{"compound": "HfZrO4 (hafnium zirconate)", "space_group": "#7", "system": "N_O-Sr_Hf, polar orthorhombic phase, Hf and Zr in alternate (001) planes, charge 0, spin 1/2, on the O site with 2 Hf and 1 Zr at a mean 2.11 Å, about C1 symmetry, nucleus: Sr with 7 O at 2.34 to 2.93 Å and 1 N at 2.70 Å, part of the defect, 2.7 Å from the atom with the most spin", "method": "hybrid DFT (HSE06)", "nuclear quadrupole coupling constant of ⁸⁷Sr [MHz]": 81.6, "asymmetry parameter of the electric-field-gradient (EFG) tensor": 0.85, "spin density integrated over the atom's Voronoi cell [electrons]": 0.002, "d-orbital spin population in the atom's PAW sphere [electrons]": 0.001}
{"compound": "monoclinic HfO2", "space_group": "P21/c", "system": "Sn on Hf's site next to Sr on Hf's site, charge -1, spin 1/2, about C1 symmetry, nucleus: Sr with 7 O at 2.27 to 2.52 Å, part of the defect, 4.45 Å from the atom with the most spin", "method": "DD-PBE0 on HSE06 geometries", "remark": "this charge is never the stable one; the sign means little, as η is near 1", "nuclear quadrupole coupling constant of ⁸⁷Sr [MHz]": 80.1}